Simulation summary

DFT (r2SCAN) run on Li3AgF5 [R-3c] finished: net magnetization = 0.00 μB per atom
hybrid DFT (HSE06) run on Sr(N3)Br [P21/m] finished: net magnetization = 0.00 μB per atom
DFT (PBE) run on Cl6 Lu1 Na1 Sr1 [P-31c] finished: net magnetization = 0.00 μB per atom
DFT (r2SCAN) run on UHfN2 [R-3m] finished: net magnetization = 0.53 μB per atom
r2SCAN+U run on Li2CaCr2F8 [P422] finished: net magnetization = 0.00 μB per atom
DFT (r2SCAN) run on Mg1 Rh3 [I4/mmm] finished: net magnetization = 0.00 μB per atom
r2SCAN+rVV10 run on Cs2 F6 Fe1 Tl1 [Fm-3m] finished: net magnetization = 0.00 μB per atom
DFT (PBE) run on Au3 Ga2 Na1 [P6/mmm] finished: net magnetization = 0.00 μB per atom
DFT (r2SCAN) run on AcFe2P2 [I4/mmm] finished: net magnetization = 0.00 μB per atom
HSEsol run on Ca1 Se2 Te2 Y2 [P2/m] finished: net magnetization = 0.00 μB per atom
rev-vdW-DF2 run on Ti2HgH2 [I4/mmm] finished: net magnetization = 0.00 μB per atom
hybrid DFT (HSE06) run on La2 O5 Se2 Ti2 [I4/mmm] finished: net magnetization = 0.00 μB per atom
DFT (PBE) run on CsCeCuS3 [Cmcm] finished: net magnetization = 0.00 μB per atom
DFT (PBE) run on Nb4C2Te3 [P-6m2] finished: net magnetization = 0.00 μB per atom
r2SCAN+U run on Ca2 Co1 O7 Si2 [P-42_1m] finished: net magnetization = 0.00 μB per atom
DFT (r2SCAN) run on As1 Sc1 Yb1 [P-62m] finished: net magnetization = 0.60 μB per atom